DFT results

formula & space group & system & theory & remark & E$_{sol}$ (no ZPE) [eV] & solution energy E$_{sol}$ including zero-point energy [eV] \\
\hline
tantalum monocarbide & Fm$\bar{3}$m & V_Ta–I complex, I coordinated by 6 C, vacancy formation energy included, I referenced to I2 gas and removed Ta to elemental Ta & r2SCAN & not checked against measurements & 10.33 & 10.36 \\